{"compound": "rubidium platinum sulfide Rb₂Pt₃S₄", "space_group": "Fmmm, No. 69", "system": "Ptᵢ center", "method": "r2SCAN+rVV10 with HSE06 band edges", "ZPL energy for electron capture by the +1 charge state [eV]": 1.76, "lattice relaxation energy for electron capture by the +1 charge state [eV]": 0.24, "mean phonon energy of the q → q − 1 electron-capture transition with q = +1 [meV]": 20, "lower limit on the Huang–Rhys factor for electron capture by a center of charge +1": 12.0, "classical electron capture barrier for charge state +1 [eV]": 2.39, "photoluminescence peak energy for radiative recombination of a conduction-band electron with the defect in charge state +1 [eV]": 1.52}